Simulation summary

## amorphous InGaZnO4 (cooled at 3 K/ps), O atom (bonded to 1 In and 2 Ga; 2.95 Å from the defect) at an O vacancy holding one H (charge +1; as H on metal; the missing O was bonded to 2 Ga and 2 Zn; nearest metals Zn at 1.6 Å, Zn at 2.2 Å, Ga at 2.3 Å, Ga at 2.6 Å and Ga at 3.5 Å)
DFT-r2SCAN results
remark: not checked against measurements; a learned potential made the glass; without the cell's charged background, about 0.2 eV higher per unit of positive charge; with the core hole its sign may differ
ΔEB(O 1s, initial state) with respect to the pristine-film O average: -0.22 eV
initial-state O 1s core-level binding energy shift relative to the same atom in the defect-free structure: 0.03 eV